Relaxed structures from a DFT study of the etch step CCl4(g) → CCl3 (on 2 Rh) + Cl (on 3 Rh), where the CCl3 is held only through its Cl, with no bond from its C to the surface (CCl4 breaking its C-Cl bond) on bare Rh(111)

They can include metastable forms and reference structures, such as a clean host or a free molecule. Learned potentials proposed many of the starting structures, and made any amorphous part.

A slab (CCl4Rh64, net moment 1 μB), relaxed in r2SCAN+rVV10 with the first 32 atoms held:
69
Lattice="10.7142 0 0 -5.3571 9.2788 0 0 0 25" pbc="T T F"
Rh 0 1.546 6
Rh 2.679 1.546 6
Rh 5.357 1.546 6
Rh 8.036 1.546 6
Rh -1.339 3.866 6
Rh 1.339 3.866 6
Rh 4.018 3.866 6
Rh 6.696 3.866 6
Rh -2.679 6.186 6
Rh 0 6.186 6
Rh 2.679 6.186 6
Rh 5.357 6.186 6
Rh -4.018 8.506 6
Rh -1.339 8.506 6
Rh 1.339 8.506 6
Rh 4.018 8.506 6
Rh 1.339 0.773 8.187
Rh 4.018 0.773 8.187
Rh 6.696 0.773 8.187
Rh 9.375 0.773 8.187
Rh 0 3.093 8.187
Rh 2.679 3.093 8.187
Rh 5.357 3.093 8.187
Rh 8.036 3.093 8.187
Rh -1.339 5.413 8.187
Rh 1.339 5.413 8.187
Rh 4.018 5.413 8.187
Rh 6.696 5.413 8.187
Rh -2.679 7.732 8.187
Rh 0 7.732 8.187
Rh 2.679 7.732 8.187
Rh 5.357 7.732 8.187
Rh 1.341 2.321 10.333
Rh 4.021 2.316 10.333
Rh 6.693 2.316 10.333
Rh 9.373 2.321 10.333
Rh -2.677 4.644 10.333
Rh 0 4.646 10.347
Rh 2.677 4.644 10.333
Rh 5.357 4.639 10.336
Rh -4.014 6.958 10.333
Rh 4.013 6.958 10.333
Rh -5.357 9.277 10.333
Rh -2.673 9.275 10.347
Rh 2.672 9.275 10.347
Rh -1.333 6.963 10.365
Rh 1.333 6.963 10.364
Rh -0.001 9.272 10.365
Rh 0 1.547 12.495
Rh 2.667 1.563 12.491
Rh 5.357 1.58 12.485
Rh 8.047 1.563 12.49
Rh -1.348 3.848 12.491
Rh 1.347 3.849 12.49
Rh 4.019 3.867 12.496
Rh 6.695 3.867 12.496
Rh -2.708 6.169 12.484
Rh 2.707 6.169 12.483
Rh 5.357 6.184 12.496
Rh -4.037 8.507 12.491
Rh 4.037 8.507 12.491
Rh 0 6.152 12.562
Rh -1.369 8.522 12.562
Rh 1.368 8.523 12.562
Cl 0.002 6.021 14.959
Cl -1.484 8.586 14.957
Cl 1.481 8.591 14.957
C 0 7.732 15.611
Cl -0.001 7.734 17.346

A slab (CCl4Rh64, net moment 1 μB), relaxed in r2SCAN+rVV10 with the first 32 atoms held:
69
Lattice="10.7142 0 0 -5.3571 9.2788 0 0 0 25" pbc="T T F"
Rh 0 1.546 6
Rh 2.679 1.546 6
Rh 5.357 1.546 6
Rh 8.036 1.546 6
Rh -1.339 3.866 6
Rh 1.339 3.866 6
Rh 4.018 3.866 6
Rh 6.696 3.866 6
Rh -2.679 6.186 6
Rh 0 6.186 6
Rh 2.679 6.186 6
Rh 5.357 6.186 6
Rh -4.018 8.506 6
Rh -1.339 8.506 6
Rh 1.339 8.506 6
Rh 4.018 8.506 6
Rh 1.339 0.773 8.187
Rh 4.018 0.773 8.187
Rh 6.696 0.773 8.187
Rh 9.375 0.773 8.187
Rh 0 3.093 8.187
Rh 2.679 3.093 8.187
Rh 5.357 3.093 8.187
Rh 8.036 3.093 8.187
Rh -1.339 5.413 8.187
Rh 1.339 5.413 8.187
Rh 4.018 5.413 8.187
Rh 6.696 5.413 8.187
Rh -2.679 7.732 8.187
Rh 0 7.732 8.187
Rh 2.679 7.732 8.187
Rh 5.357 7.732 8.187
Rh -0.002 0.001 10.333
Rh 2.68 0.001 10.333
Rh -1.338 2.324 10.333
Rh 1.339 2.327 10.347
Rh 4.017 2.324 10.333
Rh 6.696 2.32 10.336
Rh -2.674 4.638 10.333
Rh 5.353 4.639 10.333
Rh -4.018 6.957 10.333
Rh -1.333 6.956 10.347
Rh 4.012 6.956 10.347
Rh 0.003 9.275 10.333
Rh 2.676 9.275 10.333
Rh 0.006 4.643 10.365
Rh 2.672 4.643 10.365
Rh 1.339 6.952 10.365
Rh -0.008 1.529 12.491
Rh 2.687 1.529 12.491
Rh 5.359 1.548 12.496
Rh 8.034 1.547 12.496
Rh -1.368 3.849 12.484
Rh 4.047 3.849 12.484
Rh 6.697 3.864 12.496
Rh -2.698 6.187 12.491
Rh 5.377 6.187 12.491
Rh -4.018 8.506 12.494
Rh -1.351 8.522 12.491
Rh 1.339 8.539 12.484
Rh 4.029 8.522 12.491
Rh 1.339 3.832 12.562
Rh -0.03 6.203 12.563
Rh 2.708 6.203 12.563
Cl 1.34 3.702 14.962
Cl -0.145 6.268 14.959
Cl 2.82 6.269 14.957
C 1.338 5.412 15.613
Cl 1.34 5.416 17.347
